Calculated properties

Formula & System & Functional & Remark & Zinc-67 quadrupolar coupling C_Q [MHz] \\
\hline
amorphous InGaZnO4 & Zn atom (bonded to 4 O; 2.78 Å from the defect) at an O vacancy holding two H (charge +2; as one H on metal and a hydroxyl; the missing O was bonded to 1 In, 1 Ga and 1 Zn; nearest metals Zn at 1.9 Å, Ga at 2.0 Å, In at 2.5 Å, Ga at 2.7 Å and Ga at 3.1 Å) & HSE06 on r2SCAN geometries & such values missed their lab check; a learned potential made the glass & -20.1 \\
a-InZnO (In:Zn = 1:2) & Zn atom (bonded to 4 O at 1.90 to 2.06 Å), quenched structure 1, no defects & LAK on r2SCAN geometries & such values missed their lab check; a learned potential made the glass; the sign means little, as η is near 1 & 20.2 \\